Computed values

Ta4CoAs [I422] was studied in r2SCAN, where its net magnetic moment μ equals 0.00 μB per atom.